Computed values

| formula | case | functional | remark | result |
|---|---|---|---|---|
| reaction MoCp2* → Mo(Cp)* + (Cp)* on Si-terminated Mo5Si3(110) | - | rev-vdW-DF2 | the barrier may be far too high, as the path may not begin at the reactant's lowest pose; the saddle is mainly another motion than the bond's breaking | Mo-C bond length in the transition state (breaking bond) 2.35 Å; rigid-slab imaginary frequency at the first-order saddle point, given as a positive number 575 cm-1; Q<sub>ads</sub>^TS (Bader, net) 0.01 e; ZPE difference between transition state and initial state -0.07 eV |
| Mo(C<sub>6</sub>H<sub>6</sub>)<sub>2</sub>(NH<sub>3</sub>)* dissociation to Mo(C<sub>6</sub>H<sub>6</sub>)(NH<sub>3</sub>)* + C<sub>6</sub>H<sub>6</sub>* on β-Mo<sub>2</sub>N(001) (Mo/N termination) | - | rev-vdW-DF2 | - | Mo-C bond length in the transition state (breaking bond) 3.22 Å; rigid-slab imaginary frequency at the first-order saddle point, given as a positive number 21 cm-1; Q<sub>ads</sub>^TS (Bader, net) -1.23 e; ZPE difference between transition state and initial state -0.04 eV |
| reaction MoH2Cp2* → MoH2(Cp)* + (Cp)* on Si-terminated tetragonal MoSi2(112) precovered with 3.0 (Cp) per nm² | surface cell area 1.65 nm² | rev-vdW-DF2 | the saddle has no imaginary mode on a rigid slab; the search may have missed a lower arrangement of the layer; a lower path may have been missed; DFT didn't follow the whole path | Mo-C bond length in the transition state (breaking bond) 3.83 Å; Q<sub>ads</sub>^TS (Bader, net) -0.38 e; ZPE difference between transition state and initial state -0.15 eV |